First-principles data

formula  space group  case  theory  result
LiHgBr3  C2/m  -  PET-OMat-S+D3(BJ) (machine-learned potential)  lowest optical phonon at the zone centre (negative if imaginary) 13.75 cm⁻¹
LaPd2GeSi  I4mm  on the lattice of LaCu2GeSi  PBEsol  lowest optical phonon at the zone centre (negative if imaginary) 110.7 cm⁻¹
TiTaW4  Cmmm  -  PBEsol  lowest optical phonon at the zone centre (negative if imaginary) 143.8 cm⁻¹; electron-phonon coupling constant λ 0.320; electrons' mean free path at 300 K 12.42 nm
magnesium metasilicate ilmenite  -  -  r2SCAN  lowest optical phonon at the zone centre (negative if imaginary) 289.6 cm⁻¹
Ba3MgN  Pm-3m  -  PET-MAD-S 1.6 (machine-learned potential)  lowest optical phonon at the zone centre (negative if imaginary) -111.4 cm⁻¹
VCoGe  P6_3/mmc  under biaxial strain of -2.4% in the (0001) plane  HSE06  lowest optical phonon at the zone centre (negative if imaginary) -98.67 cm⁻¹
Al8N5P3  P3m1  -  PBEsol  lowest optical phonon at the zone centre (negative if imaginary) 45.84 cm⁻¹
V5Mo  P-3m1  under biaxial strain of +2.4% in the (0001) plane  HSE06  lowest optical phonon at the zone centre (negative if imaginary) 138.9 cm⁻¹
CdHg3ZnSe5  Imm2  pressurized to 2 GPa  PET-MAD-S 1.6 (machine-learned potential)  lowest optical phonon at the zone centre (negative if imaginary) 13.13 cm⁻¹
BaTiAs2  P63/mmc  +1.2% biaxial strain in the (0001) plane  r2SCAN  lowest optical phonon at the zone centre (negative if imaginary) 65.17 cm⁻¹
AlGa3TiO8  Cm  at 15 GPa  r2SCAN  lowest optical phonon at the zone centre (negative if imaginary) 71.37 cm⁻¹; mean electronic relative permittivity 3.952; long-wavelength refractive index (mean over directions) 1.988
RuGa2  Fddd  pressurized to 1.5 GPa  PET-OMat-S (machine-learned potential)  lowest optical phonon at the zone centre (negative if imaginary) 73.36 cm⁻¹